According to optB88-vdW//rev-vdW-DF2, the overall reaction WCl5(g) + (5/6) B2H6(g) → W(s) + (5/3) BCl3(g) + (5/2) H2(g) (remark: this method missed its lab check, putting depositions too far uphill) has an electronic reaction energy of -1.36 eV, a reaction free energy with each gas at 1 bar (200 °C) of -2.89 eV, a reaction free energy with each gas at 1 bar (300 °C) of -3.14 eV and a reaction free energy with each gas at 1 bar (400 °C) of -3.40 eV.

According to HSE06-D3(BJ)//r2SCAN+rVV10 with a ωB97M-V cluster correction, the etch step (*O)3Si(CH3) + HF(g) + NH3(g) → (*O)3SiF + CH4(g) + NH3(g) (HF replacing CH3, with NH3 as the proton's relay) on low-cristobalite SiO2(101) with 4.9 Si–CH3 per square nanometre (simulation cell of 1.63 nm²) (remark: not checked against measurements) has a co-adsorption energy of both molecules before reaction (negative if bound) of -0.87 eV, a reaction energy (from the separated reactants to the separated products) of -1.56 eV, a reaction energy (from the separated reactants to the adsorbed products, before desorption) of -1.96 eV and a desorption energy of both gaseous products of 0.40 eV.

At the HSE06 level, an O vacancy with added H and OH near the interface of SiO2 on Si(001) (model 3) (1.8 Å into the amorphous SiO2 from interface 1) (remark: one site in one model; a lower structure may be missing; its depth differs with its charge; not checked against measurements) shows a passivation reaction energy (negative if exothermic) exchanging atoms with H2 molecules and O2 molecules (Fermi level at mid-gap of Si) of -4.05 eV and a passivation reaction energy (negative if exothermic) from H2O (Fermi level at mid-gap of Si) of -1.44 eV.

According to RPBE//rev-vdW-DF2, the reaction Rh(CH2CHCH2)(CO)2(g) + 17/6 O3(g) → Rh(s) + 3 CO2(g) + 2 CO(g) + 5/2 H2O(g) (remark: this method missed its lab check, putting depositions too far uphill) has an electronic reaction energy of -20.48 eV, a reaction free energy with each gas at 1 bar (200 °C) of -22.74 eV, a reaction free energy with each gas at 1 bar (300 °C) of -23.22 eV and a reaction free energy with each gas at 1 bar (400 °C) of -23.69 eV.

At the r2SCAN level, an O atom (bonded to 1 In and 2 Ga; 3.89 Å from the defect) at interstitial H (charge +1; as a hydroxyl; nearest metals In at 2.7 Å, In at 2.7 Å, In at 2.8 Å, Ga at 3.0 Å and Ga at 3.4 Å) in amorphous In-Ga oxide (In:Ga = 1:1) (remark: such values missed their lab check; a learned potential made the glass) shows a quadrupole coupling C_Q of ¹⁷O of 5.09 MHz and a field-gradient asymmetry η of 0.15.

At the HSE06 ΔSCF on r2SCAN+rVV10 geometries level, a C atom (bonded to 3 H and C; one of 2 alike) of intact adsorbed ZnEt2 on (-111)-oriented monoclinic ZrO2 after surface hydroxylation (4.5 × 10¹⁴ OH/cm² in bridging sites) (coverage 0.75 × 10¹⁴ cm⁻²) (remark: its lab check passed, but had no case like this; a bond of the surface opens) shows a core-level C 1s binding energy (from the vacuum level of the adsorbate-free surface, calibrated to one measured line) of 288.96 eV.

According to LAK on r2SCAN geometries, GaAlAs2 (P-4m2) doped with tellurium to 6.8×10²⁰ cm⁻³ (3.12% of the arsenic sites) (ordered alloy, periodically repeated neutral dopants, lattice constants fixed at the undoped r2SCAN values, no SOC) (remark: not checked against measurements) has a shift of the valence band edge on doping (aligned at the host's cores) of -0.051 eV, a spectral weight kept by the valence band edge of 100 %, a share of the valence band edge on Te of 2.7 %, a shift of the conduction band edge on doping (aligned at the host's cores) of -0.049 eV, a spectral weight kept by the conduction band edge of 99 % and a share of the conduction band edge on Te of 1.9 %.

At the RPBE on rescaled r2SCAN geometries level, cleavage along a (100) plane decorated with N interstitials in Cu (Fm-3m) (1 N per 4 primitive in-plane unit cells (planar density 3.92 × 10¹⁴ cm⁻²), electrically neutral cell, fracture plane between layers initially 1.79 Å apart) (remark: not checked against measurements) shows a change in the relaxed work of separation per N atom (its segregation energy from the crystal to the new surface, negative if it embrittles) of -1.43 eV, a relative change in the relaxed work of separation (from the pure crystal's) of -34.1 % and a relaxed work of separation (both faces together) of 1.639 J/m².

According to ωB97M-V/C-PCM//B3LYP-D4, the aqueous cleavage of the Si-O bond of SiF3-OSi(OH)3 (a cluster model of SiO2) by acid hydrolysis with H3O⁺ (2 further explicit waters, etchant at 1 mol/L, an alternative to the lowest path found, associative path) (remark: this method missed its lab check; probably too high, as the hydronium must stay beside the bond) has a Gibbs energy barrier at 25 °C (largest rise from the reactants or any minimum reached first) of 83.3 kJ/mol.

According to transition-state theory on RPBE//r2SCAN+rVV10, the etch step (*Ge)Ge(OH)3 + HF(g) → *GeH + GeF(OH)3(g) (HF breaking the last Ge-Ge back bond) on Ge(111), with one H on each top Ge atom (1.25 nm² cell) (remark: r2SCAN+rVV10 missed its lab check on barriers) has a log10 of the rate of crossing the barrier in s⁻¹ (from the gas at 1 Torr, per free site, 25 °C) of -25.3, a log10 of the rate of crossing the barrier in s⁻¹ (from the gas at 1 Torr, per free site, 250 °C) of -13.7, a log10 of the rate of crossing the barrier in s⁻¹ (from the gas at 1 Torr, per free site, 600 °C) of -7.4, a log10 of the rate constant of crossing the barrier in s⁻¹ (from the adsorbed state, 25 °C) of -19.3 and a log10 of the rate constant of crossing the barrier in s⁻¹ (from the adsorbed state, 250 °C) of -5.7.

At the HSE06//r2SCAN+rVV10 level, the removal of one surface atom as InCl3(g) on Cl-adsorbed In0.5Ga0.5As(110) (θ = 11.0 Cl/nm², initially adsorbate-free surface) (surface area of 1.46 nm² per cell) (remark: not checked against measurements; a rebuilt layer, which a real surface needn't reach; an upper bound; the alloy is an ordered stand-in) shows a removal energy (at the easiest site found, with any ligands taken from the surface) of 0.61 eV.

At the binary-encounter-Bethe (BEB) theory on G0W0 levels//ωB97X-D3(BJ) level, gaseous AlFBr (name: bromofluoroaluminium) (remark: not checked against measurements) shows an electron-impact ionization rate coefficient (Maxwellian electrons, kT = 2 eV) of 2.7e-16 m³/s, an electron-impact ionization rate coefficient (Maxwellian electrons, kT = 3 eV) of 2.1e-15 m³/s, an electron-impact ionization rate coefficient (Maxwellian electrons, kT = 5 eV) of 1.3e-14 m³/s and an electron-impact ionization rate coefficient (Maxwellian electrons, kT = 10 eV) of 6.3e-14 m³/s.

According to HISS, a defect pair of a Si-site vacancy and Ge substituting for Si in 4H-SiC (Si(h)–Si(h) pair, M = 2 μB (q = 0), M = 3 μB (q = -1), metastable at q = 0) (remark: the same atoms are lower as another defect; may be a broken-symmetry spin state; the pair isn't bound at some charges) has a mass-weighted displacement ΔQ between the charge states (0/-1) of 0.69 amu^½ Å and a largest displacement of an atom between the charge states (0/-1) of 0.06 Å.

At the DD-r2SCAN level, a defect pair of H at an interstitial site and La substituting for Hf in Hf1 O2 (Pca2_1) (lowest-energy configuration for each charge state) (remark: not checked against measurements) shows a relaxation volume (charge 0) of 14.9 Å³, a slope of the formation energy with tensile biaxial strain in the (001) plane (charge 0) of -311 meV/% and a slope of the formation energy with tensile strain under uniaxial stress along [100] (charge 0) of -93 meV/%.

At the optB88-vdW//rev-vdW-DF2 level, SiHI2 on Si-terminated Mo3Si(110) with 5.9 I atoms per nm² preadsorbed (in-plane cell area 1.35 nm²) (remark: the same calculation in rev-vdW-DF2 missed its lab check on clean surfaces; the layer rearranges into a higher form than its reference, and a lower one may exist; an adsorbed state may be short-lived) shows a change in adsorption energy from the clean surface (positive if weaker) of 2.31 eV.

According to optB86b-vdW on r2SCAN geometries, vacancy-mediated W diffusion in Al1 Rh1 (Pm-3m) (substitutional on the Rh site, paired with V_Rh) (remark: not checked against measurements; activation energies built on it missed their lab check) has a migration barrier (in all three dimensions) of 3.58 eV and a top of the highest hop in which the guest moves (above the lowest guest-vacancy pair) of 3.58 eV.

According to LAK on r2SCAN geometries, Mn-doped SiGe (F-43m, 3.7×10²⁰ cm⁻³, 1.56% of Ge sites substituted) (ordered alloy, periodically repeated neutral dopants, lattice constants fixed at the undoped r2SCAN values, no SOC) (remark: not checked against measurements) has a computed band gap of the undoped host of 1.111 eV.

At the r2SCAN+rVV10 on rev-vdW-DF2 geometries level, an ordered monolayer of the carboxylic acid C7HF5O2 (R-COOH → RCOO* + H*, R = pentafluorophenyl, H* on a surface anion) on uncoated wurtzite-phase ZnO (10-10) (grafting density 2.39 molecules/nm², 2 per simulation cell) (remark: this kind of calculation missed its lab check; such changes were mostly too negative) shows a change in work function on coating (the step in the vacuum level, with no band bending) of -0.07 eV.

According to B3LYP-D4/C-PCM, the transition state in the aqueous cleavage of the Ge-H bond of GeH2(GeH3)-H (a cluster model of germanium) by F⁻ with NH4⁺ (3 further explicit waters, etchant at 1 mol/L, its parts already together, direct path with no adduct; at this point: Ge-F forms, Ge-H breaks and H transfer) has a Ge-H distance (bond to the leaving group) of 1.957 Å, a magnitude of the imaginary frequency of 638 cm-1, a Ge-F distance (forming bond) of 1.984 Å and an angle between the forming bond and the bond to the leaving group of 175 degrees.

According to optB88-vdW//rev-vdW-DF2, the formation of Al(CH3CH(CH2)CH3)2Cl* and RuCl3* from Al(CH3CH(CH2)CH3)2* and RuCl4* on the Al/Ru termination of RuAl(110) (remark: the same calculation in rev-vdW-DF2 missed its lab check) has an activation barrier from the separately adsorbed reactants of 0.82 eV.

At the rev-vdW-DF2 level, an ordered monolayer of the sulfonic acid C8H18O3S (R-SO3H → RSO3* + ½ H2, R = octyl) on pristine Al(111) (grafting density 4.15 molecules/nm², 2 per simulation cell) (remark: this kind of calculation missed its lab check) shows a monolayer thickness (from the uncoated surface's top atom to the molecules', not counting H) of 11.2 Å.

At the r2SCAN level, interstitial H in amorphous In-Ga-Zn-O with an In:Ga:Zn atomic ratio of 1:3:6 (structure 1, 154 atoms per cell, EF = EC, μ = ½E(H2)) (remark: a learned potential made the glass; the activation energy is too high, to judge by measurements) shows a lowest formation energy plus long-range migration barrier (charge +1) of 0.11 eV.

At the rev-vdW-DF2 level, an ordered monolayer of the alkyne C12H5F17 (R-C≡CH → RCC* + ½ H2, R = 1H,1H,2H,2H-perfluorodecyl) on pristine Au(111) (grafting density 2.29 molecules/nm², 1 per simulation cell) (remark: this kind of calculation missed its lab check; such changes were mostly too negative; without the herringbone reconstruction) shows a change in work function on coating of -0.63 eV.

At the PBEsol level, Ca at the coincidence interface of Cu(111) with β-Si3N4(0001) (one solute atom per 0.50 nm², matched at 9:1 surface cells, rotated by 0°, Si3N4 strained by -0.3% and -0.3%) (remark: the same calculation in r2SCAN missed its lab check; an idealized interface, with no sites tried inside the Si3N4; the conductor would break within itself first; the fracture surfaces are metastable) shows a Rice-Wang change in the work of separation per solute atom (negative if embrittling) (solute on the Cu fracture surface) of -1.42 eV.

At the r2SCAN+rVV10 level, the reaction Al* + 3 F* + 2 NH3(g) → Al vacancy + AlF(NH2)2(g) + 2 HF(g) at a top Al atom (originally bonded to 6 F) on (01-12) surface of α-AlF3 at its hexacoordinate site (surface area of 1.92 nm² per cell) (remark: this method missed its lab check on which materials etch) shows an overall reaction energy per atom removed of 7.65 eV.

At the HISS level, a vacancy of O in ZrSiO4 (I41/amd) (net spin 1 μB at charge -1 and 0 μB at charge -2, in a metastable form at charge -1) (remark: the spin is unsure; a lower electronic state was found; such values missed their lab check) shows an emission width at 0 K (hole capture at charge -2) of 0.53 eV.

According to r2SCAN+rVV10, isolated Ga atom on substrate-free single-layer h-BN with a 21.8° misorientation tilt boundary of pentagons and heptagons having homonuclear N-N bonds (deposited from above, final relaxed position, 96 atoms in the periodic sheet) (remark: the cell has a second, opposite boundary) has a highest filled level relative to the vacuum (on the atom's side) of -5.30 eV and a lowest empty level relative to the vacuum (on the atom's side) of -4.10 eV.

At the r2SCAN level, an isolated [100] nanowire with a diameter of 0.47 nm, made of Al3 Ru2 (I4/mmm) (4-atom Al2Ru2 repeat unit) (remark: magnetic here, unlike the bulk, perhaps spuriously; functionals differ widely on its moments; another spin state competes) shows a density of states at the Fermi level of 0.526 states/(eV atom).

At the BEEF-vdW on rev-vdW-DF2 geometries level, an ordered monolayer of the carboxylic acid C13H10O2 (R-COOH → RCOO* + ½ H2, R = biphenyl-4-yl) on bare Ag(111) (4.63 molecules per nm², 2 per cell) (remark: this kind of calculation missed its lab check; such changes were mostly too negative) shows a change in work function on coating of -0.65 eV.

At the r2SCAN level, an extra Ni atom in amorphous ZrSiO4 (charge +3, mean over cells' lowest sites) (remark: a learned potential made the glass; charge or spin leaves the guest in some cells; an electronic state is unsure) shows a Bader charge of Ni of 1.40 e and a net spin moment of 1 μB.

According to LC-ωPBE-D3(BJ)/SMD//B3LYP-D4, the aqueous cleavage of the Si-Si bond of SiF2-Si on an edge of a ten-atom silicon cage capped with H, as on a (100) face (a cluster model of silicon), by F⁻ with NH4⁺ (3 extra explicit H2O, [preassociated etchant] = 1 M, associative mechanism) (remark: this method missed its lab check) has a Gibbs energy of the product complex relative to the separated reactants (25 °C) of -91.8 kJ/mol.

At the r2SCAN level, the recoil ejection of GaF from the surface of initially bare amorphous InGaZnO4, then modified (O replaced by 2 F: 0.9 per nm²) (kick along the outward normal to the group GaF as a whole with ligands that it shared with its neighbours, which has 3 Ga-O, 1 Ga-F and 1 F-In bonds to the surface and whose Ga lies 1.48 Å below the highest atom, 1.16 nm² cell at 0 K) (remark: not checked against measurements; a learned potential made the glass) shows a frozen-atom removal energy (to take neutral GaF far away with every atom frozen) of 9.05 eV.